Simulation summary

Crystal & Symmetry & Method & Formation enthalpy [eV per atom] \\
\hline
tetragonal Zn$_{2}$CdMgS$_{4}$ & I$\bar{4}$2m & vdW-DF2 & -1.11 \\
trigonal Mo$_{3}$WS$_{4}$Se$_{2}$Te$_{2}$ & P3m1 & rVV10 & -0.61 \\
hexagonal Ca$_{3}$SeC$_{3}$ & P$\bar{6}$m2 & SG4 & -0.53 \\
orthorhombic ZnPtHf$_{4}$ & Cmmm & r2SCAN & -0.50 \\
orthorhombic Al$_{4}$RuNbTi$_{2}$ & Pmmm & r2SCAN & -0.49 \\
NbV2C2 & R-3m & r2SCAN & -0.62 \\
orthorhombic Au$_{4}$CaBaSi$_{4}$ & Cmmm & HSE06 & -0.43 \\
2H delafossite silver aluminate & - & PBEsol & -2.06 \\
TiRh2Al & P4/mmm & r2SCAN+rVV10 & -0.99 \\
tetragonal In$_{5}$AlNi$_{2}$Ir$_{4}$ & I4/mmm & HSE06 & -0.34 \\
hexagonal Ag$_{2}$Rb$_{2}$SeTe & P$\bar{6}$m2 & HSE06 & -0.77 \\
cubic Co$_{2}$LiSi & Fm$\bar{3}$m & WC & -0.42 \\